Compound, System, Functional, Remark, min. O-In bond distance [Å], Maximum bond distance r_max(O–In) [Å], O–Hf bond length to the adsorbate [Å]
bare bixbyite In2O3(111), "surface O atom (bonded to 2 In, and to Hf of the adsorbate; 0.3 Å above the adsorbate-free surface's top heavy atom) beside the adsorbed product of the step HfCl4 → HfCl3* + Cl*, coverage 0.56 per nm²", r²SCAN+rVV10, the product may have lower forms, 2.23, 2.25, 1.98